Calculated properties

With DFT-HSE06, we obtain for C$_{8}$H$_{12}$CuN$_{18}$O$_{6}$ in P$\bar{1}$, no. 2 a calculated bandgap energy of 4.08 eV. Calculations on TaFe$_{2}$B$_{2}$ in I4/mmm, no. 139 with DFT-r2SCAN yield a calculated bandgap energy of 0.00 eV. Calculations on soda niter (NaNO$_{3}$) with DFT-HSE06 yield a calculated bandgap energy of 5.16 eV. Calculations on Sr$_{3}$Mn$_{2}$Cu$_{2}$As$_{4}$ in P$\bar{3}$m1, no. 164 with DFT-HSE06 yield a calculated bandgap energy of 0.62 eV. Calculations on K$_{3}$La$_{3}$ZrSe$_{8}$ in R$\bar{3}$m, no. 166 with DFT-HSE06 yield a calculated bandgap energy of 2.45 eV. Calculations on Hf4Mn3Co in P2/m with DFT-r2SCAN yield a calculated bandgap energy of 0.00 eV. Calculations on Rb$_{4}$PbBr$_{6}$ in R$\bar{3}$c, no. 167 with DFT-HSE06 yield a calculated bandgap energy of 4.77 eV. Calculations on PtAuZn$_{2}$ in Pmm2, no. 25 with DFT-r2SCAN yield a calculated bandgap energy of 0.00 eV. With DFT-HSE06, we obtain for SrCuCrTe$_{3}$ in P2$_{1}$/m, no. 11 a calculated bandgap energy of 0.54 eV. Calculations on Cs$_{2}$Ac$_{2}$PaSe$_{6}$ in C2/m, no. 12 with DFT-HSE06 yield a calculated bandgap energy of 2.34 eV. Calculations on KOsH2Cl8 in P-1 with r²SCAN+rVV10 yield a calculated bandgap energy of 1.33 eV. With DFT-HSE06, we obtain for CdThF6 in Fm-3m a calculated bandgap energy of 7.48 eV. Calculations on ScSeS in P-1 with GW (G0W0 from r²SCAN) yield a calculated bandgap energy of 2.17 eV. Calculations on C$_{6}$H$_{4}$N$_{4}$O$_{2}$Zn in P2$_{1}$2$_{1}$2$_{1}$, no. 19 with r²SCAN+rVV10 yield a calculated bandgap energy of 3.33 eV. Calculations on Ag$_{5}$CuF$_{8}$ in I$\bar{4}$, no. 82 with DFT-HSE06 yield a calculated bandgap energy of 1.51 eV. Calculations on Ni$_{3}$TeSe in P2$_{1}$/m, no. 11 with DFT-HSE06 yield a calculated bandgap energy of 0.00 eV.